Simulation summary

1. LiSr2Si3 (space group Fddd): DFT (r2SCAN) Li-site Vzz 0.27 ×10²¹ V/m², electric field gradient asymmetry η at the lithium nucleus 0.06, magnitude of e²qQ/h at the Li site 0.264 MHz, highest NQR transition frequency for Li 0.132 MHz
2. IrRhCsSb2 (space group #119): r2SCAN+rVV10 Sb-site Vzz -10.5 ×10²¹ V/m², electric field gradient asymmetry η at the antimony nucleus 0.11, magnitude of e²qQ/h at the Sb site 138 MHz, highest NQR transition frequency for Sb 41.3 MHz
3. PtYGeSi (space group #63): DFT (r2SCAN) Y-site Vzz 3.01 ×10²¹ V/m², electric field gradient asymmetry η at the yttrium nucleus 0.10, Ge-site Vzz 8.78 ×10²¹ V/m², electric field gradient asymmetry η at the germanium nucleus 0.50, magnitude of e²qQ/h at the Ge site 41.6 MHz, highest NQR transition frequency for Ge 6.80 MHz
4. Ra2CaSeO6 (space group Fm-3m): DFT (r2SCAN) Ra-site Vzz 0.00 ×10²¹ V/m², Ca-site Vzz 0.00 ×10²¹ V/m², Se-site Vzz 0.00 ×10²¹ V/m², O-site Vzz 15.1 ×10²¹ V/m², electric field gradient asymmetry η at the oxygen nucleus 0.00, magnitude of e²qQ/h at the O site 9.37 MHz
5. TiCl3 (space group #12): r2SCAN+U+rVV10 Ti-site Vzz 6.59 ×10²¹ V/m², electric field gradient asymmetry η at the titanium nucleus 0.01, magnitude of e²qQ/h at the Ti site 39.3 MHz, highest NQR transition frequency for Ti 8.43 MHz
6. TlZnGd (space group #194): DFT (r2SCAN) Gd-site Vzz -5.91 ×10²¹ V/m², electric field gradient asymmetry η at the gadolinium nucleus 0.00, magnitude of e²qQ/h at the Gd site 182 MHz, highest NQR transition frequency for Gd 90.8 MHz, Zn-site Vzz 4.70 ×10²¹ V/m², electric field gradient asymmetry η at the zinc nucleus 0.00
7. Rb6O2BrCl (space group #65): r2SCAN+rVV10 O-site Vzz -0.58 ×10²¹ V/m², electric field gradient asymmetry η at the oxygen nucleus 0.69, magnitude of e²qQ/h at the O site 0.360 MHz, highest NQR transition frequency for O 0.100 MHz, Br-site Vzz 1.63 ×10²¹ V/m², electric field gradient asymmetry η at the bromine nucleus 0.57
8. Ag2SbTeS4 (space group #15): DFT (r2SCAN) Sb-site Vzz 2.46 ×10²¹ V/m², electric field gradient asymmetry η at the antimony nucleus 0.76, magnitude of e²qQ/h at the Sb site 32.2 MHz, highest NQR transition frequency for Sb 8.88 MHz, Te-site Vzz -86.2 ×10²¹ V/m², electric field gradient asymmetry η at the tellurium nucleus 0.02
9. RhZr2Y (space group #99): DFT (r2SCAN) Y-site Vzz -1.97 ×10²¹ V/m², electric field gradient asymmetry η at the yttrium nucleus 0.00, Rh-site Vzz -1.63 ×10²¹ V/m², electric field gradient asymmetry η at the rhodium nucleus 0.00
10. Tb4N2Se3 (space group #12): DFT (r2SCAN) N-site Vzz -2.02 ×10²¹ V/m², electric field gradient asymmetry η at the nitrogen nucleus 0.23, magnitude of e²qQ/h at the N site 1.00 MHz, highest NQR transition frequency for N 0.806 MHz
11. Ga2RuSr2 (space group #12): DFT (r2SCAN) Ru-site Vzz -3.06 ×10²¹ V/m², electric field gradient asymmetry η at the ruthenium nucleus 0.06, magnitude of e²qQ/h at the Ru site 34.1 MHz, highest NQR transition frequency for Ru 10.2 MHz
12. YbB2O4Cl (space group #2): DFT (r2SCAN) Cl-site Vzz -5.60 ×10²¹ V/m², electric field gradient asymmetry η at the chlorine nucleus 0.76, magnitude of e²qQ/h at the Cl site 11.1 MHz, highest NQR transition frequency for Cl 6.04 MHz